DFT results

A freestanding sheet of rhombohedral Bi2Se2Te in R3m, no. 160 (layer number N = 1) was studied in HLE17 (remark: doubtful), where its electron affinity equals 5.38 eV.
Within r2SCAN, rhombohedral CaZnSbH in R3m, no. 160 is found to have a volume of 21.3 Å³ per atom.
Within LDA, PdSnSe4 in P2/m (remark: doubtful: it includes the strain energy of another functional's geometry) is found to have a formation energy of -0.33 eV per atom.
Al substituting for Sn in HfTaSn2S8 in C2/m (1 in 4) was studied in HSE03, where its density of states within about 0.4 eV of the Fermi level equals 0.239 states/eV per atom.
Within HSE06, a neutral Ru-on-I antisite (site 2 of 5) in triclinic Y6RuI10 in P-1, no. 2 (simulation box of 34 atoms) (remark: doubtful) is found to have a calculated widest gap near the Fermi level of 0.459 eV.
A Cd-on-Mo substitution in cubic Mo3Al2C in P4132, no. 213 (1-in-12 replacement) was studied in r2SCAN, where its lattice constant a equals 6.901 Å, its mean distance from the doped site to its 2 nearest neighbours equals 2.460 Å and its change in volume per atom equals 1.917 %.
Within AM05, a (11-20)-oriented surface of hexagonal Nb4AlC2As in P-6m2, no. 187 (t_film = 6.4 Å) is found to have a work function of 3.47 eV.
Within r2SCAN, a Cd-on-Au substitution (next to 10 Au and 2 Sc) in hexagonal ScAu5 in P-62m, no. 189 (1-in-30 replacement) is found to have a lattice constant a of 5.031 Å, a lattice constant c of 4.907 Å, a mean distance from the doped site to its 12 nearest neighbours of 2.952 Å and a change in volume per atom of 0.404 %.
An I-on-S substitution (site 2 of 3) in monoclinic zirconium trisulfide in P21/m, no. 11 (1-in-24 replacement) was studied in r2SCAN+D3(BJ) (remark: doubtful), where its net spin moment of the cell equals 0.332 μB and its largest spin moment on one atom equals 0.097 μB.
Within PBEsol, orthorhombic Zr3Pt2PdAlIn2 in Amm2, no. 38 is found to have a volume of 18.5 Å³ per atom.
Within PBEsol+DMFT, S substituting for N (5-fold site) in BaCaCoN2 in C2/m (25% S) is found to have a largest lasting moment of a d shell in the paramagnet of 1.054 μB and a largest instantaneous moment of a d shell of 1.635 μB.
A Re-on-Ir substitution in trigonal IrGe4 in P3121, no. 152 (1-in-6 replacement) was studied in PBEsol, where its density of states within about 0.4 eV of the Fermi level equals 0.325 states/eV per atom.
Within PET-OMat-S (machine-learned potential), Sb substituting for V in VRh3 in Pm-3m (1 in 8) is found to have a substitution energy of 0.48 eV.
Within rev-vdW-DF2, monoclinic Li2Mn3Te4 in Cm, no. 8 is found to have a magnetic moment of 1.56 μB per atom.
Cs2Tl2Te2S in P-1 was studied in PBEsol, where its volume equals 40.3 Å³ per atom.
Within PBEsol, a freestanding sheet of WMo2S5Te (remark: doubtful) is found to have an electron affinity of 3.58 eV.
A (1 1 0)-oriented surface of tetragonal ordered CoGa0.75Al0.25 in P4/mmm, no. 123 (t_film = 6.0 Å) was studied in HSE06, where its density of states within about 0.2 eV of the Fermi level equals 0.364 states/eV per atom.
A S-on-C substitution (next to 2 W) in orthorhombic YWC2 in Pnma, no. 62 (1-in-16 replacement) was studied in r2SCAN, where its density of states within about 0.4 eV of the Fermi level equals 0.299 states/eV per atom.
Within r2SCAN+rVV10, a (1 1 0)-oriented surface of tetragonal Mg2AuSn in P4/mmm, no. 123 (t_film = 9.2 Å) (remark: doubtful: it includes the strain energy of another functional's geometry) is found to have a surface energy of 0.85 J/m².
A S-on-Se substitution in tetragonal Ba2Ag2NiO2Se2 in I4/mmm, no. 139 (1-in-8 replacement) was studied in r2SCAN, where its lattice constant a equals 4.180 Å, its lattice constant c equals 20.30 Å, its mean distance from the doped site to its 4 nearest neighbours equals 2.649 Å and its change in volume per atom equals -0.602 %.
A Cl-on-S substitution in rhombohedral LaSAt in R-3m, no. 166 (1-in-8 replacement) was studied in LDA (remark: doubtful: it includes the strain energy of another functional's geometry), where its substitution energy equals 0.54 eV.
A neutral Y-on-Sn antisite in YAl4Sn in F-43m (48-atom cell) was studied in MVS, where its density of states within about 0.4 eV of the Fermi level equals 0.472 states/eV per atom.
An In-on-Sn substitution (next to 4 Ge) in monoclinic ordered Sn0.4Ge0.6 in C2/c, no. 15 (1-in-12 replacement) was studied in r2SCAN+rVV10, where its density of states within about 0.4 eV of the Fermi level equals 0.151 states/eV per atom.
Within GAM, the (001) surface of Mg2YGa4 in C2/c (8.7 Å film) (remark: doubtful: it includes the strain energy of another functional's geometry) is found to have a surface energy of 1.07 J/m².
Within r2SCAN+SOC, SrTi4O8 in R-3m is found to have a density of states within about 0.4 eV of the Fermi level of 0.586 states/eV per atom.
A La-on-Y substitution in cubic YRhZn4 in F-43m, no. 216 (1-in-4 replacement) was studied in HSE06 (remark: doubtful: it includes the strain energy of another functional's geometry), where its substitution energy equals 0.70 eV.
Within r2SCAN, a neutral Ar interstitial in cubic Ba4Cu3O6Se in Im-3m, no. 229 (28-atom cell, μi = μi(pure element)) is found to have a formation energy of 4.22 eV.
A C-on-As substitution (site 2 of 2) in monoclinic In4P2AsSb in Cm, no. 8 (1-in-6 replacement) was studied in r2SCAN+SOC (remark: doubtful: it includes the strain energy of another functional's geometry), where its substitution energy equals 3.05 eV.
cubic SrYPb6 in Fm-3m, no. 225 was studied in r2SCAN, where its volume equals 29.9 Å³ per atom.
Within HSE12s, a freestanding sheet of monoclinic arsenic(III) oxide in C2, no. 5 (2 layers thick) is found to have an electron affinity of 1.71 eV.
A Zn-on-Si substitution in hexagonal chromium disilicide (1-in-18 replacement) was studied in PBEsol (remark: doubtful: the moment doesn't fit the electron count, so bands are partly filled on this k-mesh), where its net spin moment of the cell equals 0.536 μB and its largest spin moment on one atom equals 0.073 μB.
Within optB88-vdW, LiTlSSe in I212121 (remark: doubtful: it includes the strain energy of another functional's geometry) is found to have a formation energy of -0.69 eV per atom.